Computed values

At the ωB97M-V/SMD//B3LYP-D4 level, Si–Cl cleavage through HF-assisted water attack on SiCl(OH)2-Cl in aqueous solution (extra explicit waters: 3, etchant: 1 M, mechanism: associative) (remark: this method missed its lab check) shows an electronic complexation energy (reactant complex minus separated reactants) of -42.5 kJ/mol, a TS1 electronic energy relative to the free reactants (Si-O bond forms) of -22.1 kJ/mol, an adduct-intermediate electronic energy measured from the reactants at infinite separation of -41.0 kJ/mol, a ΔE‡_elec (separated reactants → TS2, Si–Cl bond rupture, 3 × H transfer) of -28.0 kJ/mol and an electronic energy of the post-reaction complex with respect to the separated reactants of -79.7 kJ/mol.
At the B2GP-PLYP-D3(BJ)//ωB97X-D3(BJ) level, the gas-phase dissociative electron attachment e⁻ + Pt(acac) → Pt + acac⁻ (acac: acetylacetonato) (remark: not checked against measurements; a ground state's spin is unsure) shows a 0 K thermochemical threshold energy of 0.15 eV.
At the a collision-limit estimate on PBE0-D3(BJ) level, the gas-phase reaction SnH2Br2 → SnH2Br + Br (remark: not checked against measurements) shows a common logarithm of an upper bound on the high-pressure-limit rate constant in s⁻¹ at 200 °C of -18.5, a common logarithm of an upper bound on the high-pressure-limit rate constant in s⁻¹ at 300 °C of -12.3 and a common logarithm of an upper bound on the high-pressure-limit rate constant in s⁻¹ at 400 °C of -8.0.
At the HSE06 on r²SCAN geometries level, an O atom (bonded to 2 In and 2 Zn; 2.97 Å from the defect) at an O vacancy holding one H (charge +1; as H on metal; the missing O was bonded to 1 In and 2 Zn; nearest metals Zn at 1.8 Å, In at 2.2 Å, Zn at 2.3 Å, In at 2.8 Å and Ga at 3.1 Å) in amorphous InGaZnO4 generated with a cooling rate of 270 K/ps (remark: such values missed their lab check; a learned potential made the glass; includes a lasting rearrangement of the glass) shows a nuclear quadrupole coupling constant C_Q of ¹⁷O of 1.97 MHz.
According to LAK, Y3Ni7B2 (No. 194) (r2SCAN-optimized geometry) has a ballistic conductance per unit area across the (0001) plane of 0.431 ×10¹⁵ S/m², a ballistic conductance per unit area across the (10-10) plane of 0.351 ×10¹⁵ S/m², a ballistic conductance per unit area across the (11-20) plane of 0.356 ×10¹⁵ S/m² and a ballistic conductance per unit area across the (10-11) plane of 0.372 ×10¹⁵ S/m².
At the PBE0-D3(BJ) level, the gas-phase reaction Ru(EtCp)Et(CO)2 + SiH4 → Ru(EtCp)H(CO)2 + SiH3Et shows a modulus of the imaginary harmonic frequency of the transition structure of 550 cm-1, a TS Si-H bond distance (cleaving bond) of 1.609 angstrom, a TS Ru-C bond distance (cleaving bond) of 2.872 angstrom, a Ru···H separation in the TS structure for the nascent bond of 2.270 angstrom and a C···Si separation in the TS structure for the nascent bond of 2.284 angstrom.
At the scalar-relativistic LDA level, an isolated system of one neutral chromium atom and one neutral nickel atom (lowest unrestricted SCF solution located) (remark: unlike r2SCAN's) shows a 2M_S at R = 0.9 Å of 2.
At the r²SCAN + T-matrix and Boltzmann transport level, Cu_Ga in wurtzite GaN (No. 186) (charge state -1, 1 unpaired electron, free-carrier scattering neglected, defect concentration 1 × 10²⁰ cm⁻³, T = 300 K, RTA) (remark: this method missed its lab check on dopants that give free carriers; the defect's scattering is probably a little low; leaves out scattering by the defect's spin or reorientation) shows a 50% accumulation frequency of the lattice thermal conductivity of 4.7 THz and a cutoff phonon mean free path for 50% accumulation of κ_lat of 110 nm.
At the r²SCAN+rVV10 level, a C atom (in C2H6Si; bonded to 3 H and Si; one of 2 alike) of reacted SiMe3Cl (split into C2H6Si (on Ru), CH3 (on Ru) and Cl (on Al and Ru)) on clean RuAl(110) slab (1.00 nm⁻² coverage) (remark: other products may be lower) shows a C-H bond distance of 1.09 angstrom, a C-Si bond distance of 1.89 angstrom and a vertical distance above the highest heavy atom of the adsorbate-free surface of 3.3 angstrom.
At the scalar-relativistic Hartree-Fock level, an isolated system of one neutral phosphorus atom and one neutral strontium atom (lowest electronic state found, relative to the separated-atom limit) (remark: not checked against measurements) shows an interaction energy at a separation of 1.8 Å of 6.998 eV, an interaction energy at a separation of 2 Å of 3.610 eV, an interaction energy at a separation of 2.2 Å of 1.771 eV and an interaction energy at a separation of 2.4 Å of 0.438 eV.
At the rev-vdW-DF2 level, a parallel bilayer of InSe in AbbA AbbA stacking (under +4% biaxial strain, stacking listed bottom to top, anions in uppercase) (remark: not checked against measurements; sensitive to the choice of valence shells) shows a sliding energy measured from the AbbA BccB registry of 112.43 meV per unit cell and an interlayer distance between facing atomic planes of 3.791 angstrom.
According to HSE06, an Al atom (bonded to 5 O at 1.79 to 1.98 Å; 7.0 Å into the amorphous Al2O3 from the interface) in a stack of Al2O3-covered Si(001) (remark: one small model of the interface) has an IAO partial charge on Al in the ground state of 1.36 e.